First-principles data

With r²SCAN+rVV10, we obtain for the reaction Si-O + H2O → Si-OH + H-O of one molecule with one Si-O bond in low-density amorphous SiO2 network (one bond chosen as representative, 1.63 Å long, coordination 4 O at the attacked Si and 2 Si at the leaving O, angle at that O 136°) (remark: not checked against measurements; the glass is a bond-switching model) an energy of the pre-reaction complex relative to the gas-phase molecule and the bare glass of -0.15 eV.